Computed values

When the reaction O-H* + SiH(NMe2)3 → O-SiH(NMe2)2* + HNMe2 (first ligand exchange) on Si(100)-2×1 saturated with coadsorbed OH and H (one pair per dimer, all OH on one side of the row) (lateral cell size 1.18 nm²) is calculated with r2SCAN+rVV10, the ΔZPE‡ relative to the adsorbed pre-reaction complex is 0.02 eV, the zero-point energy correction to the transition-state energy relative to the separated reactants is 0.05 eV, the zero-point vibrational energy (ZPVE) correction to the adsorption energy prior to reaction is 0.04 eV and the zero-point contribution to the reaction energy, with reactants and products each at infinite separation is 0.02 eV.

When the aqueous equilibrium C3H4N2 ⇌ C3H3N2⁻ + H⁺ (ligand, in any protonation state: pyrazole) is calculated with ωB97M-V/C-PCM//B3LYP-D4 with no outer waters and a literature proton hydration energy (remark: the same calculation in ωB97M-V/SMD missed its lab check), the pKa (25 °C) is 18.6.

When Si on Hf's site in monoclinic HfO2 (space group P21/c) (neutral, Si relaxed off the site, 1e20 defects/cm³, averaged over directions) is calculated with r2SCAN + T-matrix and Boltzmann transport (remark: this method missed its lab check; the host's anharmonic force constants fit less well than usual), the lattice thermal conductivity (LTC) at T = 200 K is 13.6 W m⁻¹ K⁻¹, the lattice thermal conductivity (LTC) at T = 400 K is 7.65 W m⁻¹ K⁻¹ and the lattice thermal conductivity (LTC) at T = 600 K is 5.51 W m⁻¹ K⁻¹.

When Si_C-Va_C in 4H-silicon carbide (4H polytype, charge -1, spin 1/2, on the quasi-cubic site of C and the quasi-cubic site of C, about C1 symmetry, nucleus: C with 4 Si at 1.86 to 1.92 Å, 4.77 Å from the atom with the most spin) is calculated with PBEsol on HSE06 geometries, the carbon-13 contact hyperfine coupling is 9.69 MHz, the ¹³C anisotropic hyperfine parameter b (A∥ = a + 2b) is 3.17 MHz and the spin density integrated over the atom's Voronoi cell is 0.028 electrons.